amorphous InGaZnO4 with a low mass density of 5.24 g cm⁻³, O atom (bonded to 2 In, 1 Ga and 1 Zn at 1.86 to 2.53 Å), defect-free, quenched sample 3 by HSE06 on r2SCAN geometries (remark: such values missed their lab check; a learned potential made the glass) -> ¹⁷O QCC (C_Q) -3.81 MHz